| Crystal | Case | Method | Remark | Decimal logarithm of the rate constant k in reciprocal seconds at 200 °C | Decimal logarithm of the rate constant k in reciprocal seconds at 300 °C | Decimal logarithm of the rate constant k in reciprocal seconds at 400 °C |
|---|---|---|---|---|---|---|
| diffusion of subsurface H toward the Mo(111) surface | the least strongly bound of 9.7 H/nm² adsorbed atoms (5 per cell), the others staying on the surface, from its preferred site 2.15 to 4.3 Å below the surface up to its preferred site in the top 2.15 Å, without quantum tunnelling | RPBE + harmonic transition-state theory on rescaled rev-vdW-DF2 geometries and vibrations | not checked against measurements | 11.6 | 11.9 | 12.2 |